1. trigonal In3Pt2Ca3 in P31m, no. 157, substitutional Ir impurity at the Pt site, site fraction 1/6: DFT (r2SCAN) density of states N(E) averaged over approximately EF ± 0.4 eV 0.516 states/eV per atom
2. ScIn2Hf4N7 in C2/m, Al substituting for In, 1 in 4: vdW-DF2 density of states N(E) averaged over approximately EF ± 0.4 eV 0.173 states/eV per atom
3. Pt3TeS3Se2 in P3m1, neutral F interstitial, 36-atom cell: rVV10 density of states N(E) averaged over approximately EF ± 0.4 eV 0.215 states/eV per atom
4. cubic PtCaGe in P2_13, no. 198: DFT (PBEsol) density of states N(E) averaged over approximately EF ± 0.4 eV 0.319 states/eV per atom
5. tetragonal Al2Ni2RhIrTi2 in P-4m2, no. 115, substitutional Nb impurity at the Ti site, site fraction 1/8: hybrid DFT (HSE06) density of states N(E) averaged over approximately EF ± 0.4 eV 0.562 states/eV per atom
6. NiAs-type SnAu, substitutional Si impurity at the Sn site, 12.5% Si substitution: optB88-vdW density of states N(E) averaged over approximately EF ± 0.4 eV 0.370 states/eV per atom
7. monoclinic Al2Cu9Sc in C2/m, no. 12, neutral Al vacancy defect, supercell size: 36 atoms: DFT (r2SCAN) density of states N(E) averaged over approximately EF ± 0.4 eV 0.437 states/eV per atom
8. tetragonal Pd3Te4 in I4_1/amd, no. 141, substitutional Cu impurity at the Pd site (4-fold site), site fraction 1/12: TM density of states N(E) averaged over approximately EF ± 0.4 eV 0.568 states/eV per atom
9. monoclinic Ge7Si4C3 in Cm, no. 8, substitutional N impurity at the C site (site 1 of 3), site fraction 1/9: SOGGA density of states N(E) averaged over approximately EF ± 0.4 eV 0.120 states/eV per atom
10. monoclinic AlAg2Pd3 in C2/m, no. 12, substitutional Tl impurity at the Al site, site fraction 1/6: DFT (PBEsol) density of states N(E) averaged over approximately EF ± 0.4 eV 0.266 states/eV per atom
11. rhombohedral LaBaTe2 in R3m, no. 160, neutral La antisite on the Ba site, supercell size: 28 atoms: HISS density of states N(E) averaged over approximately EF ± 0.4 eV 0.453 states/eV per atom
12. trigonal MoZrCN in P3, no. 143, substitutional Nb impurity at the Zr site (3-fold site), site fraction 1/9: DFT (PBEsol) density of states N(E) averaged over approximately EF ± 0.4 eV 0.429 states/eV per atom
13. triclinic GaPt3Ba3 in P-1, no. 2, substitutional Sr impurity at the Ba site (next to 2 Ga and 6 Pt), site fraction 1/12: DFT (PBEsol) density of states N(E) averaged over approximately EF ± 0.4 eV 0.452 states/eV per atom
14. trigonal PtNi5PdGe4 in P3m1, no. 156, substitutional Al impurity at the Ge site (8-fold site), site fraction 1/12: hybrid DFT (HSE06) density of states N(E) averaged over approximately EF ± 0.4 eV 0.348 states/eV per atom
15. triclinic Cu11CaSi in P-1, no. 2, neutral Cu vacancy defect (next to 8 Cu and 2 Si), supercell size: 26 atoms: DFT (LDA) density of states N(E) averaged over approximately EF ± 0.4 eV 0.331 states/eV per atom
16. ZrNi4Ga in F-43m, neutral Ni vacancy, 24-atom cell: DFT (r2SCAN) density of states N(E) averaged over approximately EF ± 0.4 eV 0.784 states/eV per atom
17. ZrNbSe2Te2 in P2/m, neutral Se vacancy, 24-atom cell: r2SCAN+D3(BJ) density of states N(E) averaged over approximately EF ± 0.4 eV 0.447 states/eV per atom
18. cubic AlPd7 in Fm-3m, no. 225, neutral Pd vacancy defect (next to 2 Al and 10 Pd), supercell size: 32 atoms: BLYP density of states N(E) averaged over approximately EF ± 0.4 eV 1.117 states/eV per atom
19. cubic IrCr3 in Pm-3n, no. 223, substitutional Cd impurity at the Ir site, site fraction 1/8: hybrid DFT (HSE06) density of states N(E) averaged over approximately EF ± 0.4 eV 0.730 states/eV per atom
20. trigonal V2Nb3C2N3 in P3m1, no. 156, neutral N vacancy defect (next to 6 Nb), supercell size: 40 atoms: DFT (PBEsol) density of states N(E) averaged over approximately EF ± 0.4 eV 0.497 states/eV per atom
21. tetragonal Al4Ti2Sc in I4/mmm, no. 139, neutral Al antisite on the Ti site, supercell size: 28 atoms: DFT (PBEsol) density of states N(E) averaged over approximately EF ± 0.4 eV 0.817 states/eV per atom
22. Ca2Pt3Zn in R-3m, neutral N interstitial, 24-atom cell: DFT (PBEsol) density of states N(E) averaged over approximately EF ± 0.4 eV 0.362 states/eV per atom
23. monoclinic Pd8SbP2 in C2/m, no. 12: DFT (PBEsol) density of states N(E) averaged over approximately EF ± 0.4 eV 0.379 states/eV per atom, VRH shear modulus G 40.48 GPa, isotropic Young's modulus in the Voigt–Reuss–Hill (VRH) scheme 113.0 GPa, Poisson's ratio νH in the Hill approximation 0.396, longitudinal sound velocity vl (polycrystalline) 4.749 km s⁻¹, transverse sound velocity vt of the polycrystalline aggregate 1.973 km s⁻¹
24. CuAl2-type In2Ag: SG4 (remark: doubtful: the k-mesh, or the interpolation on it, may be too coarse) density of states N(E) averaged over approximately EF ± 0.4 eV 0.355 states/eV per atom